Calculated properties

| compound | system | method | remark | result |
|---|---|---|---|---|
| CH3C(CH3)O adsorbed on Mo(110) | - | RPBE//rev-vdW-DF2 | the same calculation in rev-vdW-DF2 missed its lab check on binding energies | ΔG of adsorption at 200 °C and a pressure of 10 Pa, harmonic adsorbate model 0.68 eV; ΔG of adsorption at 300 °C and a pressure of 10 Pa, harmonic adsorbate model 0.96 eV; ΔG of adsorption at 400 °C and a pressure of 10 Pa, harmonic adsorbate model 1.24 eV |
| wurtzite GaN | Ga-on-N antisite defect (GaN), N↑ − N↓ equivalent to 3 μB at q = +1 and 2 μB at q = 0 | r2SCAN + one-dimensional multiphonon theory with HSE06 coupling | from an extrapolated curve; other routes probably dominate; such values missed their lab check badly, and real capture can be far faster | direct multiphonon electron capture cross-section at 300 K, charge state +1 1.1e-16 cm² |